DFT results

HfAuZn2 (F-43m)
functional: DFT-PBEsol
electron-phonon coupling constant λ: 0.595
electrons' mean free path at 300 K: 4.862 nm

Cu₃Ti (Fm3̄m)
functional: PBEsol+SOC
density of states within about 0.2 eV of the Fermi level: 0.767 states/eV per atom

Mg2CdZn2S5 (I-4m2), +3% biaxial strain in the (001) plane
functional: DFT-PBEsol
energy relative to the unstrained cell: 7.268 meV/atom
mean in-plane stress, positive in tension: 1.750 GPa

SnAlO₃ (P3̄1m)
functional: DFT-PBEsol
elastic Debye temperature: 437.4 K

rhombohedral TiBaO₃ (R3m), at p = 4 GPa
functional: PET-OMAD-S (machine-learned potential)
elastic constant C44: 51.75 GPa
Poisson's ratio (Hill average): 0.286
longitudinal speed of sound in a polycrystal: 6.047 km/s
transverse speed of sound in a polycrystal: 3.313 km/s
elastic Debye temperature: 475.3 K
observed: TiBaO3 (P4mm) at ambient pressure: longitudinal speed of sound 5.47 km/s (ceramic, poled, along poling axis), transverse speed of sound 3.16 km/s (ceramic, poled, 90° cut to poling axis); TiBaO3 (tetragonal, P4mm) at ambient pressure: Poisson's ratio 0.332 (293 K, polycrystal average from single-crystal data)

Mg3TiIr4 (P4/mmm)
functional: DFT-r2SCAN
phonon-limited resistivity at 300 K: 5 μΩ cm

CSi7 (R3m)
functional: GFN1-xTB (tight binding)
remark: doubtful: the gap is so narrow that the bands may be crossed or inverted
calculated smallest direct gap: 0.096 eV

CdBeSeTe (Pmm2), +1.5% strain applied along the [001] axis
functional: PBEsol0
calculated band gap: 2.3 eV

Mg₃BN₃ (P6₃/m)
functional: DFT-HSE06
calculated band gap: 3.2 eV

V₂ZrTaN₄ (Pmm2)
functional: DFT-PBEsol
phonon-limited resistivity at 300 K: 34 μΩ cm

GaAgSrGe₂ (I4̄m2)
functional: DFT-HSE06
density of states within about 0.2 eV of the Fermi level: 0.220 states/eV per atom

Cu₂AgI₄ (P4̄2m), +1.2% isotropic strain within the (001) plane
functional: DFT-HSE06
remark: doubtful: the k-mesh, or the interpolation on it, may be too coarse
density of states within about 0.2 eV of the Fermi level: 0.785 states/eV per atom

HgPbNa₂Cl₆ (R3), uniaxial ε_[11̄00] = +1.5%, ε_⊥ = 0
functional: DFT-r2SCAN
remark: without LO-TO splitting
highest zone-center phonon: 237 cm⁻¹

NiCo₃ScMg (R3m)
functional: DFT-PBEsol
density of states within about 0.4 eV of the Fermi level: 1.042 states/eV per atom
spin polarisation near the Fermi level: -39.64 %
shear modulus (Hill average): 70.91 GPa
Young's modulus (Hill average): 183.2 GPa
highest zone-centre vibration of the computed cell: 348.7 cm⁻¹
largest spin moment on one atom: 1.175 μB

anti-rutile Ti₂N, -3% isotropic strain within the (110) plane
functional: DFT-PBEsol
strain normal to the (110) plane: 1.565 %

LaNiSi2 (R-3m), on the lattice of SrNiSi2
functional: DFT-r2SCAN
phonon-limited resistivity at 300 K: 22 μΩ cm